When unstrained CdS (wurtzite, zincblende) is measured, the hole mass is 0.8 m_e (300 K). Within PBE, CdS (cadmium(II) sulfide) (P63mc, hexagonal) (biaxially strained by -0.5% in the (10-10) plane) is found to have a m_h* (harmonic average over directions) of 0.310 mₑ, an energy difference ΔE with respect to the unstrained lattice of 0.456 meV atom⁻¹ and a mean biaxial stress (tension positive) of -0.388 GPa.
orthorhombic magnesium germanium nitride (-2.25% biaxial (001) strain at constant perpendicular cell length) was studied in PBE, where its m_h* (harmonic average over directions) equals 0.657 mₑ, its energy difference ΔE with respect to the unstrained lattice equals 15.35 meV atom⁻¹ and its mean biaxial stress (tension positive) equals -9.286 GPa.
Lu3C2I (P-3m1, trigonal) was studied in PW91 (remark: doubtful), where its m_h* (harmonic average over directions) equals 0.286 mₑ.
Within rSCAN, NbOCl3 (P42/mnm) (at 1.5 GPa) is found to have a m_h* (harmonic average over directions) of 1.455 mₑ.
Within PBEsol, a free-standing 2D crystal of Sn2Ge2Se5S3 is found to have a m_h* (harmonic average over directions) of 0.344 mₑ.
Within PBE, BaSrTi2O6 (Cm) (-3% biaxial strain in the (001) plane) (remark: doubtful) is found to have a m_h* (harmonic average over directions) of 1.450 mₑ.
Within GFN1-xTB (tight binding), Mo2W2S5Se3 (Cm, monoclinic) (+4.5% [001]/[010] shear strain) is found to have a m_h* (harmonic average over directions) of 1.018 mₑ, an energy difference ΔE with respect to the unstrained lattice of 7.725 meV atom⁻¹ and a shear component of the stress tensor of 3.058 GPa.
Ti2SnPb3O9 (Cmmm, orthorhombic) (P = 1.5 GPa) was studied in r2SCAN (remark: doubtful), where its m_h* (harmonic average over directions) equals 0.527 mₑ.
Within PBE, Ga2CS (R3m, rhombohedral) ([0001] axis strained by +2%, remaining dimensions unchanged) is found to have a m_h* (harmonic average over directions) of 0.292 mₑ, an energy difference ΔE with respect to the unstrained lattice of 1.648 meV atom⁻¹ and a longitudinal stress in uniaxial tension (+) or compression (−) of 1.489 GPa.
Within r2SCAN+rVV10, GaB5N3Sb3 (C2, monoclinic) is found to have a m_h* (harmonic average over directions) of 0.297 mₑ.
Mo2SSe3 (Imm2, orthorhombic) (biaxially strained by +1% in the (010) plane) was studied in rev-vdW-DF2, where its m_h* (harmonic average over directions) equals 0.871 mₑ, its energy difference ΔE with respect to the unstrained lattice equals 2.548 meV atom⁻¹ and its mean biaxial stress (tension positive) equals 2.173 GPa.
Within revTPSS, SnZn4SiO8 (F-43m, cubic) (+3.6% [110]/[001] shear strain) (remark: doubtful) is found to have a m_h* (harmonic average over directions) of 2.300 mₑ.
CsCl-type caesium auride (P = 1 GPa) was studied in LDA, where its m_h* (harmonic average over directions) equals 0.159 mₑ.
Li5AsO (F-43m, cubic) was studied in r2SCAN, where its m_h* (harmonic average over directions) equals 0.323 mₑ.
Within PBEsol, PbZrO3 (lead zirconium oxide) (P4mm, tetragonal) (biaxially strained by +2% in the (001) plane) is found to have a m_h* (harmonic average over directions) of 0.611 mₑ and a mean biaxial stress (tension positive) of 4.488 GPa.
Within AM05, InGaZnO4 (indium gallium zinc oxide) (R3m, rhombohedral) (+1% [11-20] uniaxial strain) (remark: doubtful) is found to have a m_h* (harmonic average over directions) of 1.039 mₑ.